Computed values

Pt5Cu4 (space group I4/mmm) by DFT-PBEsol => calculated electronic band gap 0.00 eV
Pd2Mo (0001) surface (space group R-3m), d_slab = 6.7 Å by DFT-HSE06 (remark: doubtful: it includes the strain energy of another functional's geometry) => surface energy 0.99 J m⁻²
TiScO (space group P4/nmm) by PBEsol+U => electronic DOS in a window of about ±0.4 eV centered on the Fermi energy 0.799 states/eV per atom
Ga2La (space group Cmmm), biaxially strained by -2.4% in the (11-20) plane by MS2 => electronic DOS in a window of about ±0.4 eV centered on the Fermi energy 0.633 states/eV per atom
Au2PtMg3 (110) surface (space group P4/mmm), d_slab = 6.7 Å by DFT-PBEsol => electronic DOS in a window of about ±0.2 eV centered on the Fermi energy 0.329 states/eV per atom
Al4Pt4NiCoTi2 (space group Cm) by MACE-MPA-0 (machine-learned potential) => E_form -0.76 eV per atom
In7Mg2 (0001) surface (space group P-31m), d_slab = 14.6 Å by WC (remark: doubtful: the k-mesh, or the interpolation on it, may be too coarse) => electronic DOS in a window of about ±0.2 eV centered on the Fermi energy 0.423 states/eV per atom
wolframite TaInO4, cobalt at the tantalum position, 1 out of 4 by vdW-DF2 => M_tot per cell 2 μB, largest atomic spin magnetic moment 0.917 μB
TiSi2-type Al2Ru, lutetium at the ruthenium position, 1 out of 8 by TASK => calculated gap between the highest occupied and lowest unoccupied levels 0.000 eV
orthorhombic perovskite ZnGeO3 (001) surface, d_slab = 10.0 Å by DFT-HSE06 => nearest-neighbor distance averaged over all atoms 1.894 Å, extent of the slab's atomic coordinates along the surface normal 9.217 Å, minimum nearest-neighbour distance 1.772 Å
PdNb2S6 (space group C2/m) by r²SCAN+SOC (remark: doubtful: it includes the strain energy of another functional's geometry) => E_form -0.98 eV per atom
In2AsBi (110) surface (space group I-42d), d_slab = 9.2 Å by sX-LDA (remark: doubtful: it includes the strain energy of another functional's geometry) => surface energy 0.48 J m⁻²